First-principles data

CdZn3O4 in R3m, Li substituting for Zn (site 2 of 3), 1 in 12 by PET-OMAD-S (machine-learned potential) => substitution energy 0.42 eV
intermetallic SrGa2 in P6/mmm, La atom occupying a Sr lattice site, site fraction 1/8 by DFT-r2SCAN => substitution energy -0.52 eV
ordered Mg0.5Zn0.5O in P3m1, Fe atom occupying a Zn lattice site (site 1 of 2), site fraction 1/8 by DFT-PBE (remark: doubtful: it includes the strain energy of another functional's geometry) => substitution energy 1.39 eV
MoReS2Te2 in Imm2, Sb substituting for Re, 1 in 4 by DFT-r2SCAN => substitution energy 1.90 eV
ordered NbAs0.25P0.75 in Cc, S atom occupying a P lattice site (site 2 of 3), site fraction 1/12 by DFT-PBE => substitution energy -0.13 eV
Zn2SiO4 in I-42d, Sb atom occupying a Si lattice site, site fraction 1/4 by DFT-PBEsol => substitution energy 6.21 eV
ordered Si0.875Ge0.125 in P-43m, Ga atom occupying a Ge lattice site, site fraction 1/4 by TPSS (remark: doubtful: it includes the strain energy of another functional's geometry) => substitution energy 0.55 eV
BiRuO3 (bismuth ruthenium oxide) in R3c, Sn atom occupying a Bi lattice site, site fraction 1/6 by SevenNet-l3i5 (machine-learned potential) (remark: doubtful: it relaxed to a cell whose proportions differ from the given one's by over 8%) => substitution energy -0.03 eV
ZnSiN2 in R3m, S atom occupying a N lattice site (next to 1 Si), site fraction 1/14 by DFT-PBE (remark: doubtful) => substitution energy 2.01 eV
Ca3NbO4 (calcium niobium oxide) in Pm-3m, Mg atom occupying a Ca lattice site, site fraction 1/12 by PET-OMat-S (machine-learned potential) => substitution energy 0.94 eV
ZrRuP (zirconium ruthenium phosphide) in P31m, Au atom occupying a Ru lattice site, site fraction 1/9 by SevenNet-l3i5 (machine-learned potential) => substitution energy 1.50 eV
β-Si3N4, C atom occupying a N lattice site (site 1 of 2), site fraction 1/16 by MACE-MPA-0 (machine-learned potential) => substitution energy 2.87 eV